{"compound": "triclinic C₄₄H₂₄N₄", "space_group": "P-1", "method": "r2SCAN+SOC", "hole-band spin splitting [meV]": 0.00, "spin-splitting parameter α of the valence band [eV Å]": 0.00, "CB spin splitting [meV]": 0.00, "spin-splitting strength α in the conduction band [eV Å]": 0.00}
{"compound": "rhombohedral LaZnSbO", "space_group": "R-3m", "method": "r2SCAN+SOC", "hole-band spin splitting [meV]": 0.00, "spin-splitting parameter α of the valence band [eV Å]": 0.00, "CB spin splitting [meV]": 0.00, "spin-splitting strength α in the conduction band [eV Å]": 0.00}
{"compound": "orthorhombic Na₂Mg₃(SO₄)₃(OH)₂·4H₂O", "space_group": "Cmc2₁", "method": "r2SCAN+SOC", "hole-band spin splitting [meV]": 1, "CB spin splitting [meV]": 0.00}
{"compound": "monoclinic Cs₂Sn₂SeS₂", "space_group": "C2/m", "method": "r2SCAN+SOC", "hole-band spin splitting [meV]": 0.00, "spin-splitting parameter α of the valence band [eV Å]": 0.00, "CB spin splitting [meV]": 0.00, "spin-splitting strength α in the conduction band [eV Å]": 0.00}
{"compound": "BaSnS2", "space_group": "Pmn21", "method": "r2SCAN+SOC", "hole-band spin splitting [meV]": 0.00, "CB spin splitting [meV]": 26}
{"compound": "rhombohedral BaCaSbI", "space_group": "R-3m", "method": "r2SCAN+SOC", "hole-band spin splitting [meV]": 0.00, "spin-splitting parameter α of the valence band [eV Å]": 0.00, "CB spin splitting [meV]": 0.00, "spin-splitting strength α in the conduction band [eV Å]": 0.00}
{"compound": "triclinic C₆H₄O₂N₂", "space_group": "P-1", "method": "r2SCAN+SOC", "hole-band spin splitting [meV]": 0.00, "spin-splitting parameter α of the valence band [eV Å]": 0.00, "CB spin splitting [meV]": 0.00, "spin-splitting strength α in the conduction band [eV Å]": 0.00}
{"compound": "Cu3POSe3", "space_group": "Cm", "method": "r2SCAN+SOC", "hole-band spin splitting [meV]": 0.00, "spin-splitting parameter α of the valence band [eV Å]": 0.12, "CB spin splitting [meV]": 0.00, "spin-splitting strength α in the conduction band [eV Å]": 0.29}
{"compound": "rhombohedral FrBiO₃", "space_group": "R-3", "method": "r2SCAN+SOC", "hole-band spin splitting [meV]": 0.00, "spin-splitting parameter α of the valence band [eV Å]": 0.00, "CB spin splitting [meV]": 0.00, "spin-splitting strength α in the conduction band [eV Å]": 0.00}
{"compound": "monoclinic LaSeS", "space_group": "P2₁/c", "method": "r2SCAN+SOC", "hole-band spin splitting [meV]": 0.00, "spin-splitting parameter α of the valence band [eV Å]": 0.00, "CB spin splitting [meV]": 0.00, "spin-splitting strength α in the conduction band [eV Å]": 0.00}
{"compound": "triclinic C₁₄H₁₅NO₂", "space_group": "P-1", "method": "r2SCAN+SOC", "hole-band spin splitting [meV]": 0.00, "spin-splitting parameter α of the valence band [eV Å]": 0.00, "CB spin splitting [meV]": 0.00, "spin-splitting strength α in the conduction band [eV Å]": 0.00}
{"compound": "triclinic (C₄H₆O₄)(CH₄N₂S)₂", "space_group": "P-1", "method": "r2SCAN+SOC", "hole-band spin splitting [meV]": 0.00, "spin-splitting parameter α of the valence band [eV Å]": 0.00, "CB spin splitting [meV]": 0.00, "spin-splitting strength α in the conduction band [eV Å]": 0.00}